Calculated properties

| Formula | Space group | System | Theory | Remark | Result |
|---|---|---|---|---|---|
| barium tetragermanate-type BaSi4O9 | #150 | - | HSE06 hybrid DFT | - | calculated least direct gap 6.47 eV; calculated band gap with spin-orbit coupling 6.48 eV; density 3.97 g/cm³; energy above competing phases 49 meV/atom |
| PrMgGa | #189 | - | DFT (PBEsol) | - | density 5.44 g/cm³; energy above competing phases -53 meV/atom; states at Fermi level 0.21 per eV per atom |
| Bi2In4S9 | #165 | - | HSE06 hybrid DFT | - | calculated band gap 1.96 eV |
| Na2CuFeO4 | P2/m | - | HSE06 hybrid DFT | - | calculated band gap 0.00 eV |
| ZnMnGa4Se8 | #81 | - | Boltzmann equation in r²SCAN+rVV10 | without scattering by spins | ratio of the best direction's lattice thermal conductivity to the worst's at 300 K by the Boltzmann equation in r2SCAN 1.29; lattice thermal conductivity in its worst direction at 300 K by the Boltzmann equation in r2SCAN 5.99 W/(m K); mean lattice thermal conductivity in r2SCAN with dispersion forces at 300 K 6.57 W/(m K) |
| Cs4Sb2O5 | #8 | - | r²SCAN+rVV10 | - | magnetic moment 0.00 μB/atom |
| Li2GeSe3 | #36 | (310) facet | r2SCAN meta-GGA | - | surface energy 0.35 J/m2 |
| VCoB3 | #63 | temperature: 300 | Boltzmann equation in PET-MAD, on a structure that the potential relaxed and DFT didn't | without scattering by electrons; metallic, and in good metals electrons carry most of the heat; the lattice part leaves out scattering by electrons, so may be too high | mean lattice thermal conductivity at 300 K by the Boltzmann equation in a learned potential 35.89 W/(m K); lattice thermal conductivity in its best direction at 300 K by the Boltzmann equation in a learned potential 40.63 W/(m K); lattice thermal conductivity in its worst direction at 300 K by the Boltzmann equation in a learned potential 30.10 W/(m K); ratio of the best direction's lattice thermal conductivity to the worst's at 300 K by the Boltzmann equation in a learned potential 1.35; mean lattice thermal conductivity with one isotope of each element at 300 K by the Boltzmann equation in a learned potential 36.53 W/(m K); lattice thermal conductivity along a at 300 K by the Boltzmann equation in a learned potential 40.63 W/(m K) |
| thiospinel CuIr2S4 | - | - | r²SCAN+rVV10 | - | spin polarisation of the current, negative for the minority spin 0.00 %; root-mean-square Fermi velocity 2.59 10⁵ m/s; lowest plasma frequency of any direction 2.31 eV; resistivity times mean free path 24.6 10⁻¹⁶ Ω m²; resistivity times mean free path, along the best axis 24.6 10⁻¹⁶ Ω m²; resistivity times mean free path, along the worst axis 24.6 10⁻¹⁶ Ω m² |
| Bi2OS2 | #12 | - | r²SCAN+rVV10 | - | formation energy -0.73 eV/atom |
| Sc3SnB | #221 | (110) facet | r2SCAN meta-GGA | - | surface energy 1.64 J/m2 |
| Mg6IrBi2 | #189 | - | r2SCAN meta-GGA | - | volume 22.9 Å³/atom |
| Sr2CuGa7 | #115 | (111) facet | r2SCAN meta-GGA | - | surface energy 0.88 J/m2 |
| fingerite (Cu11V6O26) | - | - | r²SCAN+U, quasi-harmonic to first order | - | mean linear thermal expansion at 300 K by r2SCAN+U 9.4 10⁻⁶/K; mean linear thermal expansion from 300 to 1000 K by r2SCAN+U 10.6 10⁻⁶/K; mean Grüneisen parameter at 300 K by r2SCAN+U 0.71; thermal pressure coefficient at 300 K by r2SCAN+U 1.92 MPa/K |
| La2ZnO4 | P42/ncm | - | r2SCAN meta-GGA | - | magnetic moment 0.00 μB/atom |
| Au2Sb3 | #194 | spin-orbit: if heavy | Eliashberg theory (on r²SCAN's linear response, with PBEsol's spin-orbit correction) | - | coherence length without defects in r2SCAN, with any correction for spin-orbit coupling 200 nm; spread of the superconducting gap over the Fermi surface in r2SCAN, with any correction for spin-orbit coupling 38 %; product of λ and the phonons' mean square energy in r2SCAN, with any correction for spin-orbit coupling 70 meV² |